First-principles data

Formula	Space group	Theory	Result
SnAl4Au3Ac2	No. 115	r2SCAN	avg. Bader vol. (Ac) 25.5 Å^3; avg. Bader vol. (Au) 33.6 Å^3; avg. Bader vol. (Al) 10.8 Å^3; avg. Bader vol. (Sn) 29.4 Å^3
SnGaNb4C2	No. 187	r2SCAN	avg. Bader vol. (Nb) 13.8 Å^3; avg. Bader vol. (Ga) 19.8 Å^3; avg. Bader vol. (Sn) 23.4 Å^3; avg. Bader vol. (C) 11.4 Å^3
TeO2	Pnma	r2SCAN+rVV10	avg. Bader vol. (Te) 16.4 Å^3; avg. Bader vol. (O) 13.0 Å^3
YNaRb2Br6	No. 14	r2SCAN+rVV10	avg. Bader vol. (Rb) 29.1 Å^3; avg. Bader vol. (Na) 9.3 Å^3; avg. Bader vol. (Y) 14.6 Å^3; avg. Bader vol. (Br) 42.1 Å^3
NpOCl	No. 166	r2SCAN+rVV10	avg. Bader vol. (Np) 19.3 Å^3; avg. Bader vol. (O) 13.4 Å^3; avg. Bader vol. (Cl) 30.3 Å^3
Co6Ba6O16F	No. 8	r2SCAN+U	avg. Bader vol. (Ba) 22.5 Å^3; avg. Bader vol. (Co) 7.8 Å^3; avg. Bader vol. (O) 12.7 Å^3; avg. Bader vol. (F) 17.1 Å^3
AuCa8Sb5	No. 82	r2SCAN+rVV10	avg. Bader vol. (Ca) 15.3 Å^3; avg. Bader vol. (Au) 42.2 Å^3; avg. Bader vol. (Sb) 49.8 Å^3
W2Zn2SrBa3O12	No. 160	r2SCAN	avg. Bader vol. (Ba) 21.0 Å^3; avg. Bader vol. (Sr) 16.6 Å^3; avg. Bader vol. (Zn) 8.6 Å^3; avg. Bader vol. (W) 8.4 Å^3; avg. Bader vol. (O) 12.5 Å^3
C11H14N2O3Pt	No. 2	r2SCAN+rVV10	avg. Bader vol. (N) 11.2 Å^3; avg. Bader vol. (H) 6.2 Å^3; avg. Bader vol. (Pt) 22.2 Å^3; avg. Bader vol. (C) 9.3 Å^3; avg. Bader vol. (O) 16.6 Å^3
Sn3InBa2	No. 69	r2SCAN	avg. Bader vol. (Ba) 31.1 Å^3; avg. Bader vol. (In) 34.6 Å^3; avg. Bader vol. (Sn) 39.5 Å^3
HfHgS2	No. 160	r2SCAN+rVV10	avg. Bader vol. (Hg) 34.2 Å^3; avg. Bader vol. (Hf) 11.9 Å^3; avg. Bader vol. (S) 26.3 Å^3
LiP7	No. 142	r2SCAN	avg. Bader vol. (Li) 4.2 Å^3; avg. Bader vol. (P) 23.5 Å^3